Simulation summary

- Al4In2AsPSb4 (Cm): AM05 (remark: doubtful: it includes the strain energy of another functional's geometry) E_f -0.12 eV atom⁻¹